Simulation summary

Na2HgF4 [C2/m, #12] by SevenNet-0 (machine-learned potential) => Voigt–Reuss–Hill shear modulus 11.12 GPa, E_Hill 30.50 GPa, isotropic Poisson ratio (VRH) 0.371, vL (polycrystal) 3.335 km s⁻¹, vt (polycrystal) 1.510 km s⁻¹, Debye temperature from elastic wave velocities 202.5 K
Y3Pt2Ni [P4/mmm, #123] by SevenNet-0 (machine-learned potential) => Voigt–Reuss–Hill shear modulus 24.16 GPa, E_Hill 67.07 GPa, elastic constant C11 132.7 GPa, elastic constant C12 84.68 GPa, elastic constant C13 84.06 GPa, elastic constant C33 128.5 GPa
KRbAsOF5 [Imm2, #44] by HSE => Voigt–Reuss–Hill shear modulus 7.82 GPa, E_Hill 20.59 GPa, Rb2AsOF5–K2AsOF5 mixing energy (I4mm endmembers as reference) 3.147 meV atom⁻¹, isotropic Poisson ratio (VRH) 0.316, vL (polycrystal) 2.956 km s⁻¹, vt (polycrystal) 1.533 km s⁻¹
In2Al3GaP4As2 [C2] by HSE => Voigt–Reuss–Hill shear modulus 42.94 GPa, E_Hill 108.8 GPa, InAl2P2As–InGa2P2As mixing energy (Imm2 endmembers as reference) 3.441 meV atom⁻¹, isotropic Poisson ratio (VRH) 0.267, empirically estimated Vickers hardness 6.484 GPa, vL (polycrystal) 5.847 km s⁻¹
MgTiOs2 [Cmmm, #65] by PET-MAD-S 1.6 (machine-learned potential) => Voigt–Reuss–Hill shear modulus 71.17 GPa, E_Hill 185.9 GPa, isotropic Poisson ratio (VRH) 0.306, vL (polycrystal) 4.491 km s⁻¹, vt (polycrystal) 2.375 km s⁻¹, Debye temperature from elastic wave velocities 321.3 K
Sr2LaFeO6 [Fm-3m, #225] by MACE-MPA-0 (machine-learned potential) (remark: not the ground state) => Voigt–Reuss–Hill shear modulus 38.61 GPa, E_Hill 104.0 GPa, elastic constant C11 199.7 GPa, elastic constant C12 69.48 GPa, elastic constant C44 26.82 GPa, highest Γ-point phonon frequency of the simulation cell 605.9 cm⁻¹
Au3Ag2In2 [C2/m] by MACE-MPA-0 (machine-learned potential) => Voigt–Reuss–Hill shear modulus 12.31 GPa, E_Hill 34.69 GPa, isotropic Poisson ratio (VRH) 0.409, vL (polycrystal) 2.568 km s⁻¹, vt (polycrystal) 1.006 km s⁻¹, Debye temperature from elastic wave velocities 124.6 K
ZnGa2Po3Te [Cm, #8] by PET-MAD-S 1.6 (machine-learned potential) => Voigt–Reuss–Hill shear modulus 18.52 GPa, E_Hill 46.75 GPa, highest Γ-point phonon frequency of the simulation cell 207.5 cm⁻¹, ZnGa2Po4–ZnGa2Te4 mixing energy (Fmm2 endmembers as reference) 8.817 meV atom⁻¹, isotropic Poisson ratio (VRH) 0.262, vL (polycrystal) 2.860 km s⁻¹